Computed values

Calculations on In3ZnZr5 (P63/mcm, hexagonal) with r2SCAN meta-GGA yield a quadrupole coupling size (In) of 146 MHz and a highest NQR line (In) of 24.2 MHz.